Br/Si(100)-(2×1) (two Br per dimer, one on each atom), one impact of a neutral 25 eV F atom, incident at 0° to the surface normal, trajectory 0.93 Å from Br (height 2.1 Å above the top) and 0.70 Å from a top-level Si, 0 K slab, depth zero at the host's highest atom and increasing inward by r2SCAN molecular dynamics (remark: one trajectory, not a mean) -> E<sub>k</sub>(projectile) at t = 26.1 fs 20.57 eV, E<sub>k</sub>(projectile) at t = 30.4 fs 20.87 eV, E<sub>k</sub>(projectile) at t = 44.7 fs 4.14 eV, E<sub>k</sub>(projectile) at t = 68.4 fs 3.25 eV, E<sub>k</sub>(projectile) at t = 160 fs 1.78 eV, E<sub>k</sub>(projectile) at t = 363.5 fs 1.01 eV
amorphous SiO2 with 4.1 Si-CH3 per nm², one impact of a neutral 25 eV H atom, incident along the normal, aimed at a point 0.1 Å from the highest Si atom, on a line that passes 1.28 Å from H 1.7 Å above the top and 1.40 Å from C 0.8 Å above the top, slab at 0 K, depths below the host's highest atom, negative above it by r2SCAN molecular dynamics (remark: the pseudopotentials make the closest collision's repulsion too low; one trajectory, not a mean; a learned potential made the glass) -> E<sub>k</sub>(projectile) at t = 0.1 fs 25.01 eV, E<sub>k</sub>(projectile) at t = 1 fs 25.00 eV, E<sub>k</sub>(projectile) at t = 2 fs 24.95 eV, E<sub>k</sub>(projectile) at t = 2.9 fs 24.71 eV, E<sub>k</sub>(projectile) at t = 3.8 fs 24.10 eV, E<sub>k</sub>(projectile) at t = 4.7 fs 23.26 eV